formula & space group & functional & compression modulus [GPa] \\
\hline
B2 AuCd & Pm-3m, #221 & DFT-PBE & 93 \\
Au2MoO6Ti & P4/mmm, #123 & DFT-PBE & 180 \\
Sn4S5Se3 & Cm & PET-OMAD-S+D3(BJ) (machine-learned potential) & 43 \\
bismuth antimonide & Fm-3m, #225 & DFT (LDA) & 59 \\